| compound | space group | system | functional | D(E) averaged from about 0.2 eV below to about 0.2 eV above E_F [states/eV per atom] |
|---|---|---|---|---|
| CaInF₆ | - | (001)-oriented slab, ~13 Å thick, outermost F replaced by Cl | SG4 | 1.967 |
| Sr₂AgAl | P2₁/m | (1 0 0) slab, 11.9-Å-thick slab | DFT-PBEsol | 0.789 |